Task: estimate the MS1 result for a (112̄0)-oriented surface of hexagonal Ta₂CN (No. 187) (4.5 Å thick).
Answer: DOS within ~0.2 eV of E_F 0.710 states/eV per atom

Q: What does PBEsol give for Ti substituting for Sc in ScFe2CP (Cmcm) (1 in 6)?
A: The ΔE_sub is 0.90 eV.

Q: What does LDA give for a neutral Cd self-interstitial in monoclinic Zn₃CdMg₂O₆ (No. 6) (24 atoms per supercell, pure elements as reference) (remark: doubtful: it includes the strain energy of another functional's geometry)?
A: The formation energy is 3.07 eV.

Task: estimate the r²SCAN+rVV10 result for Au on the Mg site in tetragonal magnesium acetylide (No. 136) (sublattice concentration 1/16).
Answer: cell spin magnetic moment 1 μB and largest atomic spin magnetic moment 0.367 μB

Q: What does r²SCAN+D3(BJ) give for a (101̄0)-oriented surface of hexagonal ZnRh₂Y₃Mg₃ (No. 189) (12.8 Å thick)?
A: The calculated energy gap is 0.00 eV.

Q: What does LDA give for a (101̄0)-oriented surface of trigonal ZnCd₅Se₆ (No. 157) (6.4 Å thick)?
A: The EA is 4.37 eV.

Q: What does r2SCAN give for a (110)-oriented surface of tetragonal BiCuBa (No. 109) (10.0 Å thick)?
A: The surface energy γ is 0.51 J/m2.

Task: estimate the BLYP result for a (110)-oriented surface of tetragonal In₂ZnLa₃ (No. 123) (8.0 Å thick) (remark: doubtful: it includes the strain energy of another functional's geometry).
Answer: surface energy γ 0.64 J/m2

Task: estimate the PBEsol result for a neutral Ru vacancy defect in tetragonal RuZr₂Ge₂ (No. 127) (30-atom host supercell).
Answer: DOS within ~0.4 eV of E_F 0.447 states/eV per atom

Task: estimate the LDA result for a (110)-oriented surface of tetragonal Al₅Rh₄Ru (No. 123) (8.4 Å thick) (remark: doubtful: it includes the strain energy of another functional's geometry).
Answer: surface energy γ 2.41 J/m2

Q: What does HSE06 give for Mo on the Sn site in chalcopyrite cadmium tin arsenide (sublattice concentration 1/8) (remark: doubtful: it includes the strain energy of another functional's geometry)?
A: The ΔE_sub is 1.61 eV.

Q: What does r²SCAN+D3(BJ)+SOC give for hexagonal Nb₇TaN₈ (No. 187)?
A: The DOS within ~0.4 eV of E_F is 0.181 states/eV per atom and the mixing energy relative to NbN and TaN in the P63/mmc structure is -1.792 meV atom⁻¹.